Calculated properties

With r2SCAN+rVV10 with HSE06 band edges, we obtain for a Fd3̄m LuRh₂(110)/R3̄m RbLuO₂(101̄4) Schottky contact (remark: this method failed a lab check: a barrier's change between two metals on one substrate) a Schottky barrier to the conduction band of 2.13 eV and a Schottky barrier to the valence band of 3.04 eV.